Within PBEsol on HSE06 geometries, O_{i} in alpha-quartz SiO2 (space group P3_221) (charge -1, spin 1/2, about C1 symmetry, nucleus: O with 2 Si at 1.69 to 1.80 Å, part of the defect, 1.98 Å from the atom with the most spin) (remark: the sign means little, as η is near 1) is found to have a ¹⁷O C_Q of 5.78 MHz.